DFT results

A zirconium-on-yttrium substitution complexed with an interstitial hydrogen atom (Zr_Y–H_i) in cubic yttrium sesquioxide (charge -1, spin 1/2, on the Y site with 6 O at a mean 2.28 Å, about C1 symmetry, nucleus: O with 1 Zr at 2.15 Å and 3 Y at 2.26 to 2.36 Å, 2.15 Å from the atom with the most spin) was studied in r²SCAN on HSE06 geometries (remark: in a test radical the isotropic part was over 25% off the all-electron value), where its isotropic ¹⁷O hyperfine coupling a equals -11.1 MHz and its axial ¹⁷O hyperfine coupling b (A∥ = a + 2b) equals -4.06 MHz.
A silver-on-magnesium substitution (Ag_Mg) in cubic magnesium monoxide [Fm-3m] (charge 0, spin 1/2, about D4h symmetry, nucleus: O with 5 Mg at 2.09 to 2.13 Å and 1 Ag at 2.14 Å, 2.14 Å from the atom with the most spin, mean of 2 alike) was studied in r²SCAN on HSE06 geometries (remark: in a test radical the isotropic part was over 25% off the all-electron value), where its isotropic ¹⁷O hyperfine coupling a equals -62.0 MHz and its axial ¹⁷O hyperfine coupling b (A∥ = a + 2b) equals -26.8 MHz.
A hafnium-on-aluminum substitution complexed with a magnesium-on-aluminum substitution (Hf_Al–Mg_Al) in alpha-aluminum(III) oxide [R-3c] (charge -1, spin 1/2, about C3 symmetry, nucleus: O with 4 Al at 1.86 to 1.98 Å, 3.37 Å from the atom with the most spin, mean of 3 alike) was studied in DD-PBE0 on HSE06 geometries, where its isotropic ¹⁷O hyperfine coupling a equals -16.1 MHz, its axial ¹⁷O hyperfine coupling b (A∥ = a + 2b) equals -1.51 MHz, its quadrupole coupling eQVzz/h of ¹⁷O equals 2.30 MHz and its net spin on the atom (in its Voronoi cell) equals 0.026 electrons.
Within DD-PBE0 on HSE06 geometries, a carbon-on-oxygen substitution complexed with an interstitial hydrogen atom (C_O–H_i) in polar orthorhombic hafnium(IV) oxide [Pca2_1] (charge 0, spin 1/2, on the O site with 3 Hf at a mean 2.10 Å, about C1 symmetry, nucleus: O with 3 Hf at 2.03 to 2.18 Å, 2.78 Å from the atom with the most spin) (remark: this charge is never the stable one; the electron may be partly the host's own) is found to have an isotropic ¹⁷O hyperfine coupling a of -11.0 MHz, an axial ¹⁷O hyperfine coupling b (A∥ = a + 2b) of -6.21 MHz, a quadrupole coupling eQVzz/h of ¹⁷O of 1.52 MHz and a net spin on the atom (in its Voronoi cell) of 0.040 electrons.